Calculated properties

DFT (r2SCAN) run on Ba3Ge4Se (Pnma, no. 62), temperature: 700, phases: crystal finished: DFT-MD volume of the crystalline solid at 700 K = 33.26 A^3/atom
r2SCAN+rVV10 run on Na2AgSb (Cmcm), temperature: 700, phases: crystal finished: DFT-MD volume of the crystalline solid at 700 K = 27.36 A^3/atom